Simulation summary

Crystal, Space group, System, Functional, Result, experiment
NaAcS2, R-3m, elements: metals, DFT-r2SCAN, energy cost of the most favourable interchange of two atoms of different species 0.60 eV, -
trigonal CaYNi2Ge2, P-3m1, (0001)-oriented surface, PET-MAD, machine learning force field (MLFF) energy of nondissociative NH3 adsorption at MLFF-relaxed geometries -0.64 eV, -
V3S4, P63/m, -, DFT-r2SCAN, highest magnetic moment on any atom 1.71 μB; volume magnetization μ_0M 0.00 T; absolute value of the spin polarization at E_F 0.00 %; FM stabilisation energy against the most favourable competing order -119 meV per magnetic atom, -
hexagonal La10Pb3Sb3, P-62m, -, r2SCAN+rVV10, elastic shear modulus 29 GPa; Young's modulus E 73 GPa, -
rhombohedral FeAl31O48, R3, -, DFT-r2SCAN, bulk modulus B_0 255 GPa, -
La3RhBi, Pnma, (001) surface, r2SCAN+rVV10, surface energy γ 0.9 J m-2, -
tetragonal LaSnO, P4/nmm, (100)-oriented surface, r2SCAN+rVV10, surface energy γ 0.9 J m-2, -
monoclinic Na2Zn2S3, P21/c, -, "the study of doping limits (r2SCAN+rVV10, against HSE06's band edges)", CBM energy minus n-type Fermi-level pinning energy 1.11 eV, -
monoclinic Ti2TaC2, C2/c, -, DFT-r2SCAN, magnetic moment per atom 0.0 μ_B/atom, -
monoclinic Nb24Si48N, C2, NM calculation, DFT-r2SCAN, cell volume per atom 14 Å3/atom, -
tetragonal MnFeGa2, I4/mmm, (111)-oriented surface, DFT-r2SCAN, surface energy γ 1.5 J m-2, -
orthorhombic barium thiosilicate, Pnma, -, DFT-r2SCAN, E_f -1.9 eV atom⁻¹, -
Ag2GaAlTe4, I-4, "neutral Ag vacancy, Ag-rich", r2SCAN+rVV10, formation energy E_f 0.5 eV, -
orthorhombic La4O4S3, Amm2, -, r2SCAN+rVV10, magnetic moment per atom 0.0 μ_B/atom, -
tetragonal AgCd2AlSe4, I-42m, (101)-oriented surface, r2SCAN+rVV10, IP 5.8 eV, -
cubic germanium monotelluride, -, -, DFT-r2SCAN, E_f 0.0 eV atom⁻¹, GeTe (R3m): formation enthalpy = -7.8 kcal/mol (298 K)
monoclinic Cs2In2Sb3, P21/c, O_i defect, "the study of a defect (r2SCAN+rVV10, against HSE06's band edges)", ΔE_f of the defect at midgap under optimal growth conditions for its formation 0.58 eV; midgap interstitial formation energy E_form relative to the elemental phase -2.24 eV, -
tetragonal In2TeSe2, I41md, -, DD-r2SCANH with spin-orbit coupling, difference between the lowest direct and fundamental band gaps (E_dir − E_g) in DD-r2SCANH 0.00 eV, -
triclinic Ge13Sb13OTe32, P1, NM calculation, r2SCAN+rVV10, mass density 6.07 g/cm^3; cohesive energy E_c 2.97 eV atom⁻¹; density of states at the Fermi level 0.246 per eV per atom, -
arsenopyrite-type FeAsTe, -, Co_Fe defect, "r2SCAN, against HSE06's band edges", dopant donor level below the CBM 0.23 eV; ionisation energy of the defect's deepest level with respect to the closer band edge 0.23 eV; acceptor level position above E_v 1.31 eV, -
tetragonal BiOS, I4/mmm, -, DFT-r2SCAN, E_f -0.9 eV atom⁻¹, -
tetragonal YTiGe, I4/mmm, -, r2SCAN+rVV10, mass density 5.53 g/cm^3; decomposition energy (negative if stable) -48 meV per atom; cohesive energy E_c 5.27 eV atom⁻¹; density of states at the Fermi level 0.44 per eV per atom, -
Ag2HgSiSe3S, Cm, interstitial Na, "r2SCAN+rVV10, against HSE06's band edges", donor depth below E_c 0.09 eV; acceptor level position above E_v 1.12 eV; ionisation energy of the defect's deepest level with respect to the closer band edge 0.09 eV, -
monoclinic Zr2Nb2C3, C2/m, -, DFT-r2SCAN, cell volume per atom 14 Å3/atom, -